We ran r2SCAN-D4/SMD//B3LYP-D4 on the aqueous cleavage of the Si-O bond of Si(CH3)3-OSi(OH)3 (a cluster model of a silylated oxide or low-k film) by F⁻ with NH4⁺ (associative reaction path, 1 M etchant as a preformed complex, 3 added explicit waters) (remark: this method missed its lab check) and found that its Gibbs energy change ΔG for forming the prereaction complex from the separated reactants at 25 °C is 7.0 kJ/mol, its ΔG of TS1 for Si-F bond formation at 25 °C with respect to the separate reactants is 78.4 kJ/mol, its Gibbs free energy of the intermediate (adduct) relative to the separated reactants at 25 °C is 75.8 kJ/mol, its Gibbs free energy change ΔG on going from the separated reactants to the second TS (Si–O scission) at 25 °C is 85.9 kJ/mol and its G$_{rel}$ of the product complex (25 °C, reference: infinitely separated reactants) is 31.7 kJ/mol.
When C atom adsorbed on Rh(111) at an I precoverage of 6.0 nm⁻² (1.01 nm² of surface per periodic cell) is calculated with rev-vdW-DF2, the q$_{Bader}$(ads) is -0.37 e, the adsorption-induced work function shift Δφ is 0.10 eV and the ω$_{max}$ of the adsorbate (harmonic) is 613 cm-1.
When Ta on In's site in bixbyite In2O3 [Ia-3] (charge +2, on the In site with 6 O at 2.13 to 2.23 Å) is calculated with r2SCAN (remark: such values missed their lab check, which had only other elements), the initial-state ΔE$_B$(In 3d) w.r.t. perfect crystal (avg. of 4 atoms at r = 3.4 Å from defect center, lower-valued of 2 site types at this r) is 0.78 eV, the average initial-state In 3d core-level shift (CLS, binding-energy scale) from pristine bulk for 2 atoms in the shell 3.4 Å from the defect center, higher in value of the shell's 2 environments is 0.86 eV and the In 3d XPS binding energy shift from the pristine host (initial-state approximation, one atom 3.9 Å away from the defect center) is 0.67 eV.
We ran optB88-vdW//r2SCAN+rVV10 on the reaction O-H* + MoCl5 → O-MoCl4* + HCl at a full inhibitor layer of bis(dimethylamino)dimethylsilane (bound by SiMe2(NMe2)2 + H* → SiC4H12N* + C2H7N; 2.0 per nm²) on a-TiO$_2$ with an OH site density of 4.1 sites/nm² (cell footprint 1.46 nm²) (remark: not checked against measurements; one patch of a glass that a learned potential made; the adsorbed precursor is ionized, so this holds only at about one per cell) and found that its activation energy from the adsorbed state is 0.69 eV.
When an amorphous Al$_2$O$_3$/bixbyite In$_2$O$_3$(001) heterostructure containing a near-interface N_O center with extra H (distance to interface 1: 2.5 Å, bixbyite In$_2$O$_3$ side) is calculated with r2SCAN (remark: one site in one model; not checked against measurements), the passivation reaction energy with respect to H$_2$ molecules, with the Fermi level at midgap of bixbyite In$_2$O$_3$ (negative = exothermic) is -1.89 eV.
We ran PBE0-D3(BJ) on r2SCAN+rVV10 geometries on the reaction Si-O + NH3 → Si-NH2 + H-O of one molecule with one Si-O bond in organosilicate glass (SiCOH) with one methyl group to three Si (modelled as Si30C10O55H30) (at one 1.6 Å bond picked as typical, with the attacked Si bonded to 4 O, and the leaving O to 2 Si at an angle of 153° to the bond) (remark: not checked against measurements; the glass is a bond-switching model) and found that its energy of the pre-reaction complex relative to the gas-phase molecule and the bare glass is 1.22 eV.
We ran PBEsol ΔSCF on HSE06 geometries on a Si atom (bonded to 3 Si at 2.34 to 2.38 Å; 2.3 Å from the defect's centre; 2.5 Å into the Si0.75Ge0.25 from the interface) at a Si vacancy (charge -1; spin moment 1 μB; 4.5 Å into the Si0.75Ge0.25 from the interface) in a stack of SiO2 on Si0.75Ge0.25(110) strained to Si (remark: atoms' shifts narrowly missed their lab check; one small model of the interface; the mean of any spin-split line; the frozen core made Si's shifts 12% too large in test molecules) and found that its Si 2p core-level shift relative to the mean binding energy inside defect-free Si$_{0.75}$Ge$_{0.25}$ is -1.05 eV.
We ran PBEsol on rescaled r2SCAN geometries on a free-standing 2.32 nm thick (110) film of RuAl [Pm-3m] (11 atomic layers, 300 K, current along [001]) (remark: not checked against measurements; functionals differ widely on its moments) and found that its ballistic-limit G/W (chemical potential shift Δμ = -0.2 eV) is 36.0 G₀/nm, its ballistic-limit G/W (chemical potential shift Δμ = -0.1 eV) is 36.2 G₀/nm, its ballistic-limit G/W (chemical potential shift Δμ = +0.1 eV) is 34.2 G₀/nm and its ballistic-limit G/W (chemical potential shift Δμ = +0.2 eV) is 30.9 G₀/nm.
When an aluminum atom occupying a carbon lattice site in 4H-silicon carbide (4H structure, h site of the C sublattice, defect charge -1, 1 × 10^20 defects per cm³, scattering by free carriers omitted) is calculated with PBEsol (partly with r2SCAN force constants) + T-matrix and Boltzmann transport (remark: the same calculation in r2SCAN missed its lab check on dopants that give free carriers; from a small supercell, whose images affect the defect strongly), the ⟨τ$_{ph}$-def⁻¹⟩ at 2 THz (mass difference only) is 0.024 ns⁻¹, the ⟨τ$_{ph}$-def⁻¹⟩ at 3 THz (mass difference only) is 0.13 ns⁻¹, the ⟨τ$_{ph}$-def⁻¹⟩ at 4 THz (mass difference only) is 0.45 ns⁻¹, the ⟨τ$_{ph}$-def⁻¹⟩ at 6 THz (mass difference only) is 3.3 ns⁻¹, the ⟨τ$_{ph}$-def⁻¹⟩ at 8 THz (mass difference only) is 18 ns⁻¹ and the ⟨τ$_{ph}$-def⁻¹⟩ at 12 THz (mass difference only) is 9.8 ns⁻¹.
We ran r2SCAN on In on Ag's site at the top of the slip by 1/6[11-2] on (111) in Ag [Fm-3m] (remark: not checked against measurements) and found that its segregation energy at the site closest to the fault plane (negative = bound) is -0.024 eV and its change in fault energy per 1% of sites, estimated for a dilute random solid solution is -0.1 mJ/m².
When an O atom (bonded to 2 Zr at 2.14 to 2.37 Å and 2 Hf at 2.14 to 2.15 Å; 3.3 Å from the defect's centre; 3.9 Å into the orthorhombic Hf0.5Zr0.5O2 from the electrode's outer plane that the polarization points away from) at N on O's site (1.4 Å outside the electrode's outer plane that the polarization points away from) in a stack of orthorhombic Hf$_{0.5}$Zr$_{0.5}$O$_2$ thin film between (111)-oriented TiN electrodes is calculated with LAK ΔSCF on r2SCAN geometries (remark: atoms' shifts narrowly missed their lab check; one small model of the interface; the stack's own moments are left out; the shift's zero is unsure by a few tenths of an eV), the core-level O 1s binding-energy shift (relative to the mean line 3 to 5.5 Å from the metal in the orthorhombic Hf0.5Zr0.5O2 without the defect) is 0.13 eV.
We ran r2SCAN+rVV10 on B-doped layered hexagonal AlN (4.17% of cation sites, layers held flat) (on a wurtzite-phase (0001) template at +1% epitaxial strain, single quasirandom Al$_{46}$B$_2$N$_{48}$ supercell) (remark: not checked against measurements) and found that its unit-cell dimension a is 3.113 Å and its c-axis lattice constant is 4.419 Å.